r2SCAN+SOC gives substitutional Hf on the Zr site in tetragonal Ca3ZrPd4 [P4/mmm] (1 in 4) a density of states N(E) averaged over approximately E_F ± 0.4 eV of 0.465 states/eV per atom. HISS gives substitutional Pb on the Ga site in Nb2GaC MAX phase [P63/mmc] (1 in 8) a density of states N(E) averaged over approximately E_F ± 0.4 eV of 0.310 states/eV per atom. GGA-PBEsol gives substitutional Co on the Si site in tetragonal BaZnAlSi2 [I-4m2] (10% Co) a density of states N(E) averaged over approximately E_F ± 0.4 eV of 0.345 states/eV per atom. rVV10 gives monoclinic AsP5Te6 [Cm] (remark: doubtful: the cells may differ in a second way, such as a distortion that only some of them made, so their differences needn't come from the stated change) a density of states N(E) averaged over approximately E_F ± 0.4 eV of 0.216 states/eV per atom.